Y2PS (space group R-3m), (10-17) face | r²SCAN | vacuum work function 3.25 eV
MgSi (space group P21/m), (101) surface | r²SCAN | vacuum work function 3.16 eV
Fe2CoSi (space group P4/nmm) | r²SCAN | theoretical band gap 0.00 eV
K5AuP2 (space group P6_3/mmc) | r²SCAN+rVV10 | magnetic moment per atom 0.00 Bohr magnetons per atom
Y6MnTe2 (space group P-62m) | r²SCAN | elongation of the Wulff polyhedron 1.46 | flatness of the Wulff construction 1 | Wulff area fraction of the main facet family 60 % | weighted surface energy γ̄ (Wulff shape) 0.79 J/m^2 | formation energy E_f of 5 nm NPs -0.532 eV per atom | sphericity of the Wulff shape 0.92
Sr5Bi2O2 (space group P4/mmm), (101) face | r²SCAN | surface energy σ 0.63 J/m^2
Cu4MnTe4 (space group I-42m) | r²SCAN | formation energy from the elements -0.19 eV per atom
stannite-type CuZn2InSe4 | r²SCAN | ρ 5.49 g/cm3 | decomposition energy (negative if stable) 5 meV per atom | cohesive energy 3.12 eV per atom
ZnSbO3 (space group R3) | DD-RSH-CAM with spin-orbit coupling | theoretical DD-RSH-CAM minimum direct gap minus fundamental gap 0.60 eV
ordered CuAlTe1.5S0.5 (space group C2) | r²SCAN+rVV10 (remark: no self-trapped carrier was found) | E_ST(h⁺) 0.00 eV
Cu2VO3(AsO4) (space group Cc), (011) face | r²SCAN+U+rVV10 | surface energy σ 0.74 J/m^2
Mg56TiSi7N48 (space group F222) | r²SCAN | theoretical band gap 2.20 eV